First-principles data

At the r2SCAN+rVV10 + transition-state theory with a kT/h prefactor level, a Si dangling bond (backed by three Si, a centre of the Pb family) near the interface of SiO2/Si(001) (0.9 Å into the Si from interface 1, total charge 0, reaction: Si-H + H2O → Si-OH + H2) (remark: one path at one site in one model; not checked against measurements) shows a log10 of the ZPE-corrected reverse rate constant in s⁻¹ at 125 °C of -12.4 and a log10 of the ZPE-corrected reverse rate constant in s⁻¹ at 400 °C of -1.8.

At the r2SCAN + transition-state theory with a kT/h prefactor level, a Si dangling bond (backed by two Si and one O) near the interface of HfO2 on Si(001) (0.4 Å into the Si from interface 1, the upper (001) face of Si against HfO2, total charge 0, reaction: Si• + H2S → Si-SH + H) (remark: one path at one site in one model; the bonds that change differ from those named; the released atom ends up bonded, not free; not checked against measurements) shows a log10 of the ZPE-corrected reverse rate constant in s⁻¹ at 125 °C of 8.4 and a log10 of the ZPE-corrected reverse rate constant in s⁻¹ at 400 °C of 10.5.

According to r2SCAN + transition-state theory with a kT/h prefactor, a regular (non-defect) O atom near the interface of an amorphous SiO2 overlayer on β-Ga2O3(-201) (0.4 Å into the amorphous SiO2 from interface 1, total charge +1, reaction: O-H → H on another O, sought towards the channel's middle) (remark: one path at one site in one model; not checked against measurements) has a log10 of the ZPE-corrected reverse rate constant in s⁻¹ at 125 °C of 9.2 and a log10 of the ZPE-corrected reverse rate constant in s⁻¹ at 400 °C of 11.0.

At the HSE06 + transition-state theory with a kT/h prefactor level, oxygen vacancy (V_O) close to the interface between amorphous HfO2 and amorphous SiO2 (model 2) (1.2 Å into the amorphous SiO2 from interface 1, total charge 0, reaction: Si-Si + H2 → Si-H + H-Si) (remark: one path at one site in one model; an end point may not be fully relaxed; may include a change elsewhere in the stack; the path dips below its end; the products have a lower arrangement; not checked against measurements) shows a log10 of the ZPE-corrected reverse rate constant in s⁻¹ at 125 °C of -11.1 and a log10 of the ZPE-corrected reverse rate constant in s⁻¹ at 400 °C of -1.1.

According to HISS + transition-state theory with a kT/h prefactor, a dangling bond of Si3≡Si• type near the Si(001)/HfSiO4 interface (0.6 Å into the Si from interface 1, the upper (001) face of Si against HfSiO4, total charge +1, reaction: Si-H + H in a bond of the channel → bare Si + H2) (remark: one path at one site in one model; the H2 is bound to the site; the same calculation in HSE06 missed its lab check) has a log10 of the ZPE-corrected reverse rate constant in s⁻¹ at 125 °C of 6.2 and a log10 of the ZPE-corrected reverse rate constant in s⁻¹ at 400 °C of 9.2.

At the r2SCAN + transition-state theory with a kT/h prefactor level, a Si dangling bond (backed by two O and one Si) near the interface of SiO2 on Si0.75Ge0.25(110) strained to Si (1.4 Å into the amorphous SiO2 from interface 1, total charge 0, reaction: Si-H + HCl → Si-Cl + H2) (remark: one path at one site in one model; the products have a lower arrangement; not checked against measurements) shows a log10 of the ZPE-corrected reverse rate constant in s⁻¹ at 125 °C of -7.3 and a log10 of the ZPE-corrected reverse rate constant in s⁻¹ at 400 °C of 1.2.